hybrid DFT (HSE06) run on monoclinic hafnium(IV) oxide (P2₁/c, No. 14), pair made of barium replacing hafnium and niobium replacing hafnium, charge -2, spin 1/2, about C1 symmetry, nucleus: O with 1 Nb at 2.06 Å and 2 Hf at 2.07 to 2.13 Å, 2.06 Å from the atom with the most spin finished: ¹⁷O hyperfine coupling (A_xx + A_yy + A_zz)/3 = 3.17 MHz, ¹⁷O dipolar hyperfine coupling T (A∥ = a_iso + 2T) = -3.82 MHz, C_Q(¹⁷O) = 2.02 MHz, nuclear quadrupole coupling asymmetry η = 0.77, net unpaired spin inside the atomic Voronoi polyhedron = 0.034 electrons, p-projected spin magnetization within the atom's PAW sphere = 0.006 electrons